First-principles data

[rev-vdW-DF2] bare Mo(110), ordered monolayer of the alkyne C12H5F17 (R-C≡CH → RCC* + ½ H2, R = 1H,1H,2H,2H-perfluorodecyl), 3.58 molecules per nm², 1 per cell: gauche defect count of the molecular tails = 1 per cell, average number of molecule–surface bonds = 6 per molecule, average distance from the adsorbate's C to the surface Mo atoms it is bonded to = 2.21 Å
[DFT-r2SCAN] zincite (OZn), Sb(Zn) center, q = +1 (remark: such values missed their lab check, which had only other elements): mean initial-state Zn 2p binding energy shift of 2 atoms at 3.1 Å from the defect centre, relative to the pristine crystal = 0.69 eV, mean initial-state Zn 2p binding energy shift of 2 atoms at 3.2 Å from the defect centre, relative to the pristine crystal = 0.66 eV, initial-state ΔEB(Zn 2p) w.r.t. perfect crystal (avg. of 4 atoms at r = 3.4 Å from defect center, lower-valued of 2 site types at this r) = 0.51 eV, initial-state Zn 2p core-level shift (CLS, binding-energy scale) from pristine bulk for one atom in the shell 3.4 Å from the defect center, higher in value of the shell's 2 site classes = 0.70 eV, mean initial-state Zn 2p binding energy shift of 2 atoms at 3.5 Å from the defect centre, relative to the pristine crystal = 0.70 eV
[LAK + Landauer transport] Ti-terminated C49 TiSi2(010) / 7 atomic planes of N-terminated rock-salt TiN(111) / Ti-terminated C49 TiSi2(010) junction, bottom → top, 3:5:3 surface cells, ε_max = 2.2%, close-packed rows ∥ (remark: the same calculation in r2SCAN missed its lab check on sharp joins of pure metals; an idealized interface; may not be converged; a lower structure may exist): resistance-area product = 12.2 fΩ m², average probability of electron reflection = 72.6 %, specific Landauer conductance (per unit area) = 0.05945 ×10¹⁵ S/m²
[scalar-relativistic Hartree-Fock] isolated C⁰–K⁰ atom pair, lowest state found, E(AB) − E(A) − E(B) (remark: not checked against measurements): interaction energy at a separation of 0.1 Å = 8568.2 eV, interaction energy at a separation of 0.125 Å = 6033.6 eV, interaction energy at a separation of 0.15 Å = 4473.7 eV, interaction energy at a separation of 0.2 Å = 2690.9 eV, interaction energy at a separation of 0.25 Å = 1720.8 eV, interaction energy at a separation of 0.3 Å = 1147.0 eV
[rev-vdW-DF2] CH3CHCHC(ads) on Si-terminated TiSi2(111), C54 phase: d_min(C–Si), adsorbate C to surface Si = 1.84 Å, d_min(C–Ti), adsorbate C to surface Ti = 2.23 Å, maximum C-C bond length within the adsorbate = 1.50 Å, C–H bond length in the adsorbate = 1.10 Å
[r2SCAN+rVV10//rev-vdW-DF2] the reaction CHCCHC* → 2 CHC* on Ru(10-11) (remark: the same calculation in rev-vdW-DF2 missed its lab check): intrinsic activation energy of the surface step, from the adsorbed reactant = 0.92 eV
[LAK on r2SCAN geometries] InGaZnO4 in a low-density amorphous state at 4.75 g/cm³, O atom (bonded to 2 In and 1 Ga; 3.83 Å from the defect) at interstitial H (charge -1; as a hydroxyl; nearest metals Zn at 2.4 Å, In at 2.7 Å, Ga at 3.0 Å, Zn at 3.4 Å and Zn at 4.0 Å) (remark: such values missed their lab check; a learned potential made the glass; metals trap two of the electrons, and in HSE06 such forms are almost never as stable as charge +1; includes a lasting rearrangement of the glass): NQCC C_Q for ¹⁷O = 4.78 MHz
[harmonic transition-state theory on RPBE//rev-vdW-DF2] the reaction TiCpCl3* + AlI3* → TiCpCl2* + AlClI3* on Al-terminated γ-TiAl(110) (remark: a bond is so stretched that an adsorbate may be little more than its pieces; may include the slab's own magnetism; the surface itself rearranges; the program warned about an electronic state; close to its periodic image, so may depend on the cell's size; only an estimate, as no saddle converged; a reactant or product has no intact minimum; further bonds break past the saddle): log10 of the backward rate constant in site⁻¹ s⁻¹ at 300 °C and unit coverages = 5.8
[HSE06 on r2SCAN+rVV10 geometries] zb-Al0.83Sc0.17N:Lu with Lu on 2.08% of cation sites, stress-free, Al39Sc8LuN48 SQS supercell, one configuration (remark: this method missed its lab check): calculated band-gap energy (counting any defect levels) = 4.14 eV
[a collision-limit estimate on PBE0-D3(BJ)] gas-phase reaction Sn(hfac)2 → Sn(hfac) + hfac, hfac: hexafluoroacetylacetonato (remark: not checked against measurements): log10 of an upper bound on the high-pressure rate constant in s⁻¹ at 200 °C = -18.6, log10 of an upper bound on the high-pressure rate constant in s⁻¹ at 300 °C = -11.7, log10 of an upper bound on the high-pressure rate constant in s⁻¹ at 400 °C = -6.8
[transition-state theory on rev-vdW-DF2//r2SCAN+rVV10] hydroxylated monoclinic ZrO2(-111) with 4.5 bridging OH nm⁻², tetrakis(dimethylamido)zirconium adsorbed on a full inhibitor layer of (dimethylamino)trimethylsilane (bound by SiMe3(NMe2) + H* → SiC3H9* + C2H7N; 3.0 per nm²), in-plane cell area 1.33 nm² (remark: not checked against measurements; with estimated vibrations): log10 of the rate constant for non-dissociative desorption in s⁻¹ at 150 °C = 12.8
[HSE06 on r2SCAN+rVV10 geometries] monoclinic Hf0.5Zr0.5O2, space group P21/c, doped with gallium (6.25% of cation sites) and containing 1.56% compensating oxygen vacancies, epitaxially strained to the (001) plane of the polar phase at +1% biaxial strain, in its own lowest-energy orientation, single Hf15Zr15Ga2O63 SQS (remark: not checked against measurements): relative energy (polar Pca2_1 film = 0) = -59.6 meV per formula unit
[detailed balance with unit sticking on r2SCAN+rVV10//rev-vdW-DF2] MoH2Cp2 adsorbed on Mo/N-terminated β-Mo2N(001) (remark: the same calculation in rev-vdW-DF2 missed its lab check on binding energies): lg(k_des/s⁻¹) at T = 200 °C = -27.6, lg(k_des/s⁻¹) at T = 300 °C = -19.5, lg(k_des/s⁻¹) at T = 400 °C = -13.9
[DD-PBE0] interstitial oxygen in amorphous gallium zinc oxide (Ga:Zn = 5:1), at a site where it rests at charge 0 as a peroxide ion, with O bonded to Ga at 1.87 Å, and O bonded to Ga at 1.87 Å, Ga at 2.11 Å (remark: a learned potential made the glass; not checked against measurements, and a related check on crystals missed; a single hole may be bound too weakly; one site in one model; includes a lasting rearrangement of the glass): effective electron–electron correlation energy U = -0.82 eV
[DFT-r2SCAN] β-Ga2O3 (space group C2/m), Li on Ga's site, on the Ga site with 6 O neighbours at a mean 2.00 Å, net spin 1 μB at charge -1 and 0 μB at charge -2, in a metastable form at charge -1 (remark: such values missed their lab check): FWHM at 0 K of the luminescence from electron capture by a centre of charge -1 = 0.45 eV
[r2SCAN+rVV10] 6.25 cat.% Y + 6.25 cat.% Gd co-doped tetragonal HfO2 (P42/nmc) with compensating O vacancies on 3.12% of O sites, stress-free, Hf28Y2Gd2O62 SQS supercell, one configuration (remark: the tetragonal cell is distorted, and is tetragonal only on average): average Bader charge per Y atom = 2.26 e, average Bader charge per Hf atom = 2.73 e, average Bader charge per Gd atom = 2.23 e, average Bader charge per O atom = -1.38 e
[PBEsol on r2SCAN+rVV10 geometries] a shorted capacitor of wurtzite AlN (0001) between RhAl(110) electrodes, 8 cation planes thick, CsCl-type RhAl strained to fit the film, abrupt single-domain model (remark: the same calculation in HSE06 missed its lab check; the electrode is strained by up to 6.4%; sensitive to the k-mesh): electron Schottky barrier height with polarization pointing away from the interface = 2.62 eV, electron barrier Φe at the interface with positive bound polarization charge = 2.46 eV, EF − EV at the interface that the polarisation points away from = 1.59 eV, hole Schottky barrier height with polarization pointing toward the interface = 1.76 eV
[PBE0-D3(BJ)] gaseous Sr(C5Me5)2: shortest Sr-C distance, centre to ligand = 2.748 Å, maximum Sr-C distance between the central atom and its ligands = 2.753 Å, intrinsic atomic orbital (IAO) charge of the central Sr atom = 1.92 e, q(Sr) of the central atom from Bader analysis = 1.49 e
[ωB97X-D3(BJ)] gaseous MoCp2Br, name: bromobis(cyclopentadienyl)molybdenum: ZPVE = 4.696 eV
[r2SCAN-D4//PBE0-D3(BJ)] gas-phase reaction Rh(EtCp)(chd) → Rh(cyclo[CH2CHCHCHCHCH]) + cyclo[C(CH2CH3)CHCH2CHCH], chd: 1,3-cyclohexadiene (remark: the same calculation in ωB97M-V missed its lab check on main-group barriers; the saddle lies below the separated products; a bond opens before this saddle, over an unknown barrier): single-step activation enthalpy at 298 K = 257.5 kJ mol⁻¹
[ωB97M-V//ωB97X-D3(BJ)] gaseous MoCpBr, name: bromo(cyclopentadienyl)molybdenum (remark: not checked against measurements): IP_vert = 6.78 eV, adiabatic ionization energy (AIE) = 6.60 eV, vertical first electron affinity = 0.93 eV, adiabatic electron affinity EA_ad = 1.00 eV, vertical detachment energy of the anion = 0.98 eV
[B2GP-PLYP-D3(BJ)//ωB97X-D3(BJ)] dissociative electron capture by gaseous N2O to give NO⁻ and atomic nitrogen, parent molecule: nitrous oxide (remark: not checked against measurements): 0 K thermochemical threshold energy = 4.89 eV
[rev-vdW-DF2] elementary step H2* → 2 H* on Al3Sc(111) with mixed Al/Sc termination (remark: DFT didn't follow the whole path): transition-state H–H bond length for the bond being broken = 1.01 Å, absolute value of the transition-state imaginary frequency, frozen slab = 865 cm⁻¹, net Bader charge on the adsorbate in the activated complex = -0.62 e, zero-point energy correction to the forward activation energy = -0.09 eV
[rev-vdW-DF2] CH3CCC(CH3)O adspecies on the Al termination of RuAl(100) (remark: this method missed its lab check on binding energies): harmonic ΔG_ads at 200 °C, 10 Pa = -1.46 eV, harmonic ΔG_ads at 300 °C, 10 Pa = -1.15 eV, harmonic ΔG_ads at 400 °C, 10 Pa = -0.85 eV